compound  symmetry  system  functional  remark  surface formation energy [J m-2]
HfAs(010)  Cmcm, No. 63  9.7 Å thick  r²SCAN+SOC  doubtful: it includes the strain energy of another functional's geometry  1.18
BaGeAs₂(110)  I4̄2d, No. 122  7.9 Å thick  LDA  doubtful: it includes the strain energy of another functional's geometry  0.56
HfTaCN  P3m1  (11-20) surface, 7.7 Å film  PET-MAD-S 1.6 (machine-learned potential)  -  3.24
Ta₄Ga₂C(100)  Pbam, No. 55  7.2 Å thick  HSE06  doubtful: it includes the strain energy of another functional's geometry  2.47
Mg₂Au₃Ag₄(100)  C2/m, No. 12  8.7 Å thick  r2SCAN  -  1.09
In₂BP₃(100)  I4̄m2, No. 119  3.7 Å thick  r2SCAN  -  0.49
YNiF₅(100)  C2/c, No. 15  8.1 Å thick  PBEsol  not the ground state  0.85
full-Heusler Ba₂AuSb(110)  -  11.5 Å thick  HSE06  -  0.46
Sn₂SiGe₂(100)  C2/m, No. 12  9.4 Å thick  vdW-DF-cx  doubtful: it includes the strain energy of another functional's geometry  0.76
BaSbAsO₆(112̄0)  P312, No. 149  7.7 Å thick  MACE-MPA-0 (machine-learned potential)  -  0.77
HfAgZn(101̄0)  P6̄2m, No. 189  6.7 Å thick  PBEsol  -  1.80
Nb₁₁W(001)  Immm, No. 71  14.7 Å thick  PET-OMat-S (machine-learned potential)  -  2.23
Ca₃CuN₂O(110)  P4/mmm, No. 123  7.4 Å thick  MACE-MPA-0 (machine-learned potential)  -  0.61
BaGeOsO₆(112̄0)  P312, No. 149  7.7 Å thick  r2SCAN  -  0.50
Mg₄NiCu(101)  P4/mcc, No. 124  8.0 Å thick  MACE-MPA-0 (machine-learned potential)  -  0.91
V₅Pt₄Ni(101)  P4/mmm, No. 123  5.3 Å thick  r2SCAN  -  2.45